Calculated properties

Calculations on HfFeZn4 (F-43m) with r2SCAN yield a lattice parameter a of 6.937 Å.
Calculations on H substituting for O (H_O) (site 3 of 6) in monoclinic Ca7CuPt2O12 (C2) (1 out of 24) with WC yield a total spin magnetic moment of the cell of 1 μB and a maximum local spin moment of 0.475 μB.
Calculations on cubic LaNiBi (F-43m) with PET-OMat-S (machine-learned potential) yield a G_VRH of 37.28 GPa, an isotropic Young's modulus in the Voigt–Reuss–Hill (VRH) scheme of 94.21 GPa, an elastic stiffness constant C11 of 151.2 GPa, an elastic stiffness constant C12 of 24.03 GPa, an elastic stiffness constant C44 of 25.67 GPa and a Poisson's ratio (Voigt–Reuss–Hill average) of 0.264.
Calculations on the (110) facet of cubic LaYPdCu (F-43m) (slab thickness = 10.0 Å) with PBEsol yield an electron work function of 2.90 eV.
Calculations on SrZn2Al5 (Immm) with WC yield a calculated bandgap of 0.00 eV.
With PBEsol, we obtain for rhombohedral Sc4Co15NiAl4 (R3m) a N(E) within ~0.4 eV of EF of 1.193 states/eV per atom, a spin polarization near the Fermi level of -39.65 % and a maximum local spin moment of 0.920 μB.
Calculations on the (0001) facet of trigonal Nb2W3Mo4 (P-3m1) (slab thickness = 16.6 Å) with r2SCAN yield an electron work function of 4.06 eV.
Calculations on the (100) facet of tetragonal MgC2 (P42/mnm) (slab thickness = 7.8 Å) with r2SCAN yield an ionization energy of 6.49 eV.
With r2SCAN, we obtain for the (0001) facet of hexagonal Sr3MnN3 (P63/m) (slab thickness = 10.4 Å) (remark: doubtful) an electron work function of 2.52 eV.
Calculations on a neutral Nb vacancy in Nb2VSi2 (P4/mbm) (30-atom cell, from the pure elements) with MS-B86bl (remark: doubtful: it includes the strain energy of another functional's geometry) yield a formation energy E_f of 2.84 eV.
Calculations on the (100) facet of matlockite-type BaFI (P4/nmm) (slab thickness = 9.2 Å) with PBEsol yield an ionization energy of 5.22 eV.
With N12-SX, we obtain for the (100) facet of orthorhombic CsAlH2 (Cmcm) (slab thickness = 14.8 Å) a calculated Eg^dir of 0.686 eV.
With evGW0@r²SCAN, we obtain for a neutral Pb vacancy (site 1 of 2) in SrPb2Ti3O9 (Pm) (30-atom cell) (remark: doubtful) a calculated largest Eg near the Fermi energy of 2.033 eV.
Calculations on the (001) surface of Pd3PtGe2 (C2/c) (5.7 Å film) with SevenNet-0 (machine-learned potential) yield a surface formation energy of 0.97 J/m^2.
Calculations on orthorhombic SrPd2Al (Pmmn) with PET-MAD-S 1.6 (machine-learned potential) yield an enthalpy of formation of -0.78 eV atom⁻¹.
With PBEsol, we obtain for the (001) facet of tetragonal SnGe2 (I41/amd) (hydrogen-terminated film, 9.0 Å thick) a CBM depth below vacuum of 4.12 eV.
Calculations on neutral N at an interstitial site (N_i) in cubic CsTe2O6 (Fd-3m) (36-site supercell) with r2SCAN yield a N(E) within ~0.4 eV of EF of 0.074 states/eV per atom.
With PBEsol, we obtain for rhombohedral Co2TiSnO6 (R3) an average volume per atom of 10.6 Å³ per atom.
With WC, we obtain for the (10-10) facet of trigonal CoPd (P-3m1) (slab thickness = 4.6 Å) a N(E) within ~0.2 eV of EF of 1.418 states/eV per atom, a spin polarization near the Fermi level of -51.70 % and a maximum local spin moment of 1.944 μB.
Calculations on a neutral Ti antisite on the Zr site (Ti_Zr) in orthorhombic ZrTi3N2 (Amm2) (24-atom supercell, referenced to the pure elements) with r2SCAN yield a formation energy E_f of -0.14 eV.
With PBEsol+DMFT, we obtain for rhombohedral MgMnIn4S8 (R3m) (remark: not the ground state) a largest long-lived d-shell local moment in the paramagnetic state of 4.779 μB and a largest equal-time local magnetic moment of any d shell of 4.802 μB.
Calculations on tetragonal Cs2Ca2PAs (P4mm) with HSE06 yield an enthalpy of formation of -0.92 eV atom⁻¹.
Calculations on Te substituting for Se in Ag2HgSiS2Se2 (C2) (1 in 8) with r²SCAN+D3(BJ) (remark: doubtful: it includes the strain energy of another functional's geometry) yield a substitution energy E_sub of 0.47 eV.
Calculations on cubic HfZrRuRh (F-43m) with HLE17 (remark: doubtful) yield an average vF of 3.867 10⁵ m/s.
Calculations on the (10-10) facet of hexagonal ZrAgAl (P-62m) (slab thickness = 5.9 Å) with r2SCAN yield a calculated bandgap of 0.00 eV.
Calculations on the (11-20) surface of RbPtO6I (P312) (10.4 Å film) with PBEsol yield an ionization energy of 6.13 eV.
With r2SCAN, we obtain for Ag substituting for Na (Ag_Na) in rhombohedral NaBa3BiO6 (R-3c) (1 out of 4) a lattice parameter a of 10.42 Å, a unit-cell edge length c of 12.20 Å, a ⟨d⟩ from the doped site to its 6 NNs of 2.540 Å and a volumetric strain based on volume per atom of 0.378 %.
Calculations on IrNi2CuAl4 (Pmm2) with PBEsol yield a N(E) within ~0.4 eV of EF of 0.326 states/eV per atom, a G_VRH of 83.36 GPa, an isotropic Young's modulus in the Voigt–Reuss–Hill (VRH) scheme of 216.5 GPa and a Poisson's ratio (Voigt–Reuss–Hill average) of 0.298.
Calculations on rhombohedral Ti2CoAl (R3m) with r2SCAN yield a N(E) within ~0.2 eV of EF of 0.856 states/eV per atom, an average vF of 2.322 10⁵ m/s, a spin polarization near the Fermi level of -8.05 % and a maximum local spin moment of 1.350 μB.
Calculations on orthorhombic Hf3TiBi4 (Pmmn) with optB88-vdW yield a N(E) within ~0.4 eV of EF of 0.820 states/eV per atom.
With PBEsol, we obtain for a film, in (100) orientation, of Sc3SiN (with a thickness of about 9 Å, orientation given in the ordered crystal's own axes) a N(E) within ~0.2 eV of EF of 0.907 states/eV per atom.
Calculations on orthorhombic W3B4 (Immm) with PBEsol yield a lattice parameter a of 3.158 Å, a cell length b of 3.061 Å, a unit-cell edge length c of 13.87 Å, a D_calc of 14.73 g/cc, a nearest-neighbor distance averaged over all atoms of 2.024 Å and a mean W–neighbor distance (7 nearest neighbors) of 2.338 Å.